formula & case & functional & remark & result \\
\hline
m-HfO$_{2}$ (001) slab in vacuum (P21/c, 6 cation layers) & biaxial strain ε = +3%, bare surfaces & r2SCAN on r2SCAN+rVV10 geometries & not checked against measurements & surface energy γ (mean of both faces, relative to the equally strained crystal) 1.77 J m⁻²; excess energy over the strain-free bulk monoclinic polymorph (P21/c) 588.4 meV per cation; relative energy of the identically strained bulk counterpart (unstrained monoclinic P21/c bulk taken as zero) 73.0 meV per cation; magnitude of the vacuum-level step across the film 0.00 eV \\
freestanding (011)-oriented ZrO$_{2}$ thin film 8 cation layers thick, cut from the ferroelectric orthorhombic Pca2_1 phase & c as the polar axis, uptake of 2 H$_{2}$O per surface plus transfer of 1 H⁺ from the positive to the negative surface, cell area 38 Å² & one-shot HSE06 on r2SCAN+rVV10 orbitals and geometries & not checked against measurements & surface energy γ (mean of both faces, relative to the crystal and free H2O at 0 K) 0.26 J m⁻²; excess energy over the bulk monoclinic (P21/c) polymorph and free H$_{2}$O molecules at 0 K 138.2 meV per cation; parent-crystal ΔE vs. bulk monoclinic (P21/c) 62.4 meV per cation \\
freestanding (010)-oriented Hf$_{0.5}$Zr$_{0.5}$O$_{2}$ thin film 6 cation layers thick, cut from the ferroelectric orthorhombic Pca2_1 phase & polar axis along c, alternating Hf and Zr planes, 1 HF adsorbed per 27 Å² surface cell on each side & PBEsol on r2SCAN+rVV10 geometries & not checked against measurements & surface energy γ (mean of both faces, relative to the crystal and free HF at 0 K) 0.46 J m⁻²; excess energy over the bulk monoclinic (P21/c) polymorph and free HF molecules at 0 K 182.4 meV per cation; parent-crystal ΔE vs. bulk monoclinic (P21/c) 55.2 meV per cation; ΔE per adsorbed HF with respect to the clean film (negative when adsorption is favored) -2.229 eV \\
self-supporting (110)-cut sheet of tetragonal anatase (I41/amd) TiO$_{2}$ made up of 6 layers of cations & unpassivated & HSE06 on r2SCAN+rVV10 geometries & not checked against measurements & surface energy γ (mean of both faces) 1.17 J m⁻²; magnitude of the vacuum-level step across the film 0.00 eV \\